Calculated properties

Ag2CuPS4 in I-4; r2SCAN; vibrational free energy (50 K) 37 meV/atom; vibrational free energy (100 K) 32 meV/atom; vibrational free energy (200 K) 11 meV/atom; vibrational free energy (298 K) -20 meV/atom; vibrational free energy (600 K) -156 meV/atom; vibrational free energy (1000 K) -395 meV/atom
CdSeO4·H2O in P21/c; r2SCAN; vibrational free energy (50 K) 124 meV/atom; vibrational free energy (100 K) 122 meV/atom; vibrational free energy (200 K) 112 meV/atom; vibrational free energy (298 K) 96 meV/atom; vibrational free energy (600 K) 16 meV/atom; vibrational free energy (1000 K) -139 meV/atom
Ti2Fe3Sb2 in R3m; r2SCAN; vibrational free energy (50 K) 37 meV/atom; vibrational free energy (100 K) 35 meV/atom; vibrational free energy (200 K) 21 meV/atom; vibrational free energy (298 K) -3 meV/atom; vibrational free energy (600 K) -119 meV/atom; vibrational free energy (1000 K) -333 meV/atom
BaAgBiSe3 in P21/m; r²SCAN+rVV10; vibrational free energy (50 K) 17 meV/atom; vibrational free energy (100 K) 9 meV/atom; vibrational free energy (200 K) -21 meV/atom; vibrational free energy (298 K) -64 meV/atom; vibrational free energy (600 K) -238 meV/atom; vibrational free energy (1000 K) -529 meV/atom
V2O3 in Iba2; r²SCAN+U; vibrational free energy (50 K) 72 meV/atom; vibrational free energy (100 K) 72 meV/atom; vibrational free energy (200 K) 66 meV/atom; vibrational free energy (298 K) 54 meV/atom; vibrational free energy (600 K) -18 meV/atom; vibrational free energy (1000 K) -169 meV/atom
double perovskite barium manganese tungstate; r²SCAN+U; vibrational free energy (50 K) 54 meV/atom; vibrational free energy (100 K) 52 meV/atom; vibrational free energy (200 K) 39 meV/atom; vibrational free energy (298 K) 17 meV/atom; vibrational free energy (600 K) -88 meV/atom; vibrational free energy (1000 K) -283 meV/atom
SrHg2O2Cl2 in P21/c; r2SCAN; vibrational free energy (50 K) 35 meV/atom; vibrational free energy (100 K) 30 meV/atom; vibrational free energy (200 K) 8 meV/atom; vibrational free energy (298 K) -24 meV/atom; vibrational free energy (600 K) -164 meV/atom; vibrational free energy (1000 K) -408 meV/atom
SrZr(BO3)2 in R-3; r2SCAN; vibrational free energy (50 K) 94 meV/atom; vibrational free energy (100 K) 92 meV/atom; vibrational free energy (200 K) 84 meV/atom; vibrational free energy (298 K) 69 meV/atom; vibrational free energy (600 K) -8 meV/atom; vibrational free energy (1000 K) -160 meV/atom
Na3Rh(NO2)6 (sodium hexanitritorhodate(III)) in R-3m; r2SCAN; vibrational free energy (50 K) 95 meV/atom; vibrational free energy (100 K) 93 meV/atom; vibrational free energy (200 K) 82 meV/atom; vibrational free energy (298 K) 64 meV/atom; vibrational free energy (600 K) -22 meV/atom; vibrational free energy (1000 K) -187 meV/atom
LaB2O4F in Pbca; r2SCAN; vibrational free energy (50 K) 100 meV/atom; vibrational free energy (100 K) 98 meV/atom; vibrational free energy (200 K) 89 meV/atom; vibrational free energy (298 K) 74 meV/atom; vibrational free energy (600 K) -3 meV/atom; vibrational free energy (1000 K) -155 meV/atom
Sr2CuFeO3S in P4/nmm; r2SCAN; vibrational free energy (50 K) 45 meV/atom; vibrational free energy (100 K) 43 meV/atom; vibrational free energy (200 K) 28 meV/atom; vibrational free energy (298 K) 5 meV/atom; vibrational free energy (600 K) -108 meV/atom; vibrational free energy (1000 K) -316 meV/atom
α-YDS; r2SCAN; vibrational free energy (50 K) 84 meV/atom; vibrational free energy (100 K) 83 meV/atom; vibrational free energy (200 K) 76 meV/atom; vibrational free energy (298 K) 62 meV/atom; vibrational free energy (600 K) -13 meV/atom; vibrational free energy (1000 K) -165 meV/atom
Na6MnO4 in P63mc; r²SCAN+U; vibrational free energy (50 K) 45 meV/atom; vibrational free energy (100 K) 43 meV/atom; vibrational free energy (200 K) 30 meV/atom; vibrational free energy (298 K) 8 meV/atom; vibrational free energy (600 K) -101 meV/atom; vibrational free energy (1000 K) -303 meV/atom
MgNiTi2O6 in R3; r²SCAN+U; vibrational free energy (50 K) 73 meV/atom; vibrational free energy (100 K) 72 meV/atom; vibrational free energy (200 K) 66 meV/atom; vibrational free energy (298 K) 54 meV/atom; vibrational free energy (600 K) -20 meV/atom; vibrational free energy (1000 K) -172 meV/atom
Ba4Nb2TeO12 in R3m; r2SCAN; vibrational free energy (50 K) 58 meV/atom; vibrational free energy (100 K) 56 meV/atom; vibrational free energy (200 K) 44 meV/atom; vibrational free energy (298 K) 24 meV/atom; vibrational free energy (600 K) -76 meV/atom; vibrational free energy (1000 K) -264 meV/atom
Ca4Ta2O9 in P-3c1; r2SCAN; vibrational free energy (50 K) 64 meV/atom; vibrational free energy (100 K) 63 meV/atom; vibrational free energy (200 K) 54 meV/atom; vibrational free energy (298 K) 37 meV/atom; vibrational free energy (600 K) -50 meV/atom; vibrational free energy (1000 K) -221 meV/atom